First-principles data

rMS-RPBEl gives In on the Al site (15-fold site) in Nb3CrAl2C2 [No. 156] (site fraction 1/8) (remark: doubtful: it includes the strain energy of another functional's geometry) an energy of substitution of 0.51 eV. revTPSS predicts that ZrWO4 [I41/amd] has a mean density of states in a window of roughly ±0.4 eV centred on EF of 0.668 states/eV per atom. PBEsol gives O on the N site (site 3 of 5) in Hf3Zr3CN5 [No. 25] (site fraction 1/10) a mean density of states in a window of roughly ±0.4 eV centred on EF of 0.286 states/eV per atom. HISS predicts that the Ca2CuFeO3S(100) surface [No. 129] (film thickness 9.4 Å) (remark: doubtful: the run may have ended in a false, metastable or unconverged electronic or spin state) has a calculated bandgap of 0.00 eV.